DFT results

optB88-vdW gives a neutral phosphorus antisite on the arsenic site in ordered In0.25Al0.75P0.75As0.25 in Pmm2, no. 25 (64-atom supercell) a theoretical widest gap near the Fermi level of 1.474 eV and a theoretical gap between filled and empty levels of 1.474 eV.